DFT results

Q: What does DFT (r2SCAN) give for a Pb substitutional on Sn (site 1 of 2) in tetragonal Mg2Sn5 [P4/mbm] (x_Pb = 5%) (remark: doubtful: the cells may differ in a second way, such as a distortion that only some of them made, so their differences needn't come from the stated change)?
A: The mean distance from the doped site to its 10 nearest neighbours is 3.226 Å.

Task: estimate the DFT (r2SCAN) result for Sn substituting for Si (next to 2 Co, 2 Ni and 6 Si) in RuCo2Ni2Si10 [I4/mmm] (5% Sn).
Answer: mean distance from the doped site to its 10 nearest neighbours 2.621 Å and change in volume per atom 2.644 %

Task: estimate the hybrid DFT (HSE06) result for Zr substituting for Hf (10-fold site) in HfNiSi [R-3m] (8.33% Zr).
Answer: mean distance from the doped site to its 10 nearest neighbours 2.724 Å and change in volume per atom 0.155 %

Task: estimate the DFT (PBEsol) result for a Gd substitutional on La in orthorhombic La2Cu2O5 [Pbam] (1 in every 8 substituted) (remark: doubtful: the result may have an error that comes from the set-up or the analysis).
Answer: mean distance from the doped site to its 10 nearest neighbours 2.592 Å

Q: What does DFT (r2SCAN) give for an Ag substitutional on Pt in orthorhombic PtSi (1 in every 16 substituted)?
A: The mean distance from the doped site to its 10 nearest neighbours is 2.711 Å and the change in volume per atom is 0.714 %.

Q: What does DFT (r2SCAN) give for Cd substituting for Ag in phi-AgIn2 [I4/mcm] (25% Cd)?
A: The mean distance from the doped site to its 10 nearest neighbours is 3.012 Å and the change in volume per atom is 2.406 %.

Task: estimate the DFT (r2SCAN) result for a Pt substitutional on Cu (site 2 of 2) in triclinic MgCu2Zn10 [P-1] (1 in every 4 substituted).
Answer: mean distance from the doped site to its 10 nearest neighbours 2.607 Å and change in volume per atom 1.534 %

Task: estimate the DFT (r2SCAN) result for a Ni substitutional on Ta in trigonal TaSi2 [P3_212] (1 in every 9 substituted) (remark: doubtful: the result may have an error that comes from the set-up or the analysis).
Answer: mean distance from the doped site to its 10 nearest neighbours 2.649 Å

Task: estimate the DFT (r2SCAN) result for a Li substitutional on Ni in orthorhombic NiCuGa4 [Fmmm] (1 in every 4 substituted).
Answer: mean distance from the doped site to its 10 nearest neighbours 2.559 Å and change in volume per atom 1.389 %